Calculated properties

[r2SCAN+rVV10] tetragonal AlMgGe [P4/nmm, no. 129]: formation energy = -0.06 eV per atom
[a calculation of masses (PBEsol's bands fitted to HSE06's, with spin-orbit coupling)] chalcopyrite zinc silicon arsenide [I4̄2d, no. 122], carriers: both: electron mass in HSE06, in the lightest direction = 0.28 mₑ, electron mass in HSE06, in the heaviest direction = 0.55 mₑ, density-of-states mass of the electrons in HSE06 = 0.53 mₑ, assured density-of-states mass of the electrons in HSE06 = 0.42 mₑ, complexity factor of the electrons in HSE06 = 1.9, assured complexity factor of the electrons in HSE06 = 1.3
[r²SCAN] tetragonal AlIn₂ZnLa [I4mm, no. 107]: volume = 23.3 Å³ per atom
[linear response in r2SCAN] Nb4CuBe [P4/mcc]: electron-phonon coupling λ = 0.57
[r²SCAN] tetragonal BePH [P4/nmm, no. 129]: formation energy = -0.18 eV per atom
[r²SCAN] phenacite (beryllium silicate) (remark: without LO-TO splitting): highest zone-center phonon frequency = 1031 cm⁻¹
[r2SCAN+rVV10] trigonal ZrIn₂Cl₆ [P3̄1m, no. 162]: mean electron effective mass = 5.59 electron masses
[r²SCAN] OsSbP [Pmn21]: static dielectric constant = 30.0
[r²SCAN] orthorhombic SnRuPa [Pnma, no. 62]: Fermi velocity = 1.79 10⁵ m/s
[PBEsol, harmonic] trigonal NaAl(SO₄)₂ (sodium aluminum sulfate) [P3̄, no. 147]: lowest optical phonon at Γ (negative if imaginary) by PBEsol = -46 cm⁻¹, highest phonon at Γ without the LO shift by PBEsol = 1277 cm⁻¹, lowest phonon among the waves that double the cell (negative if imaginary) by PBEsol = -49 cm⁻¹, most imaginary phonon (negative, or 0 if there is none) by PBEsol = -49 cm⁻¹, top of the phonon spectrum by PBEsol = 1281 cm⁻¹
[HSE06] monoclinic Li₂LaO₃H [P2₁/m, no. 11]: formation energy = -2.31 eV per atom
[phonons alone in r2SCAN, at 300 K] MgPt3 [Pm-3m]: mean free path of electrons at 300 K in r2SCAN = 6.4 nm
[rev-vdW-DF2] tetragonal PdSrN [P4₂/mmc, no. 131]: net magnetic moment = 0.00 μB per atom
[r2SCAN+rVV10] orthorhombic Ca₂Sr₂SbBr₅ [Immm, no. 71]: calculated Kane energy of the transition across the least direct gap = 1.29 eV
[r²SCAN] scheelite-type yttrium arsenate: mean electron effective mass = 0.54 electron masses
[r²SCAN] tetragonal VHfSb [I4/mmm, no. 139]: share of sunlight that a flat surface absorbs = 47 %, plasmonic quality −ε1/ε2 at 532 nm = 0.00, reflectance at 532 nm = 49 %, transmittance of daylight through a film 10 nm thick = 26 %
[r²SCAN] trigonal Hg₃As₄O₁₂ [P3̄1m, no. 162]: net magnetic moment = 0.00 μB per atom
[r2SCAN+rVV10] trigonal Bi₂YO₃ [P3̄m1, no. 164]: net magnetic moment = 0.00 μB per atom
[HSE06] orthorhombic SnCs₂As₂ [Ibam, no. 72]: calculated least direct gap = 2.01 eV
[r²SCAN] B2 InPd, species: O2: energy given off on taking up O2 = 5.52 eV per molecule, mass that the first step takes up as O2 = 3.3 %
[r²SCAN] hexagonal TiLi₂H₆ [P6̄2m, no. 189]: electronic permittivity by r2SCAN = 5.83
[r²SCAN] cubic IrOsP [F4̄3m, no. 216]: volume = 14.2 Å³ per atom
[r2SCAN+rVV10] Cs2SrI4 [I4/mmm]: density = 3.76 g/cm³, energy above competing phases = 54 meV/atom, cohesive energy = 3.16 eV/atom
[HSE06] orthorhombic MgLi₂Cl₄ [Cmmm, no. 65]: calculated least direct gap = 7.29 eV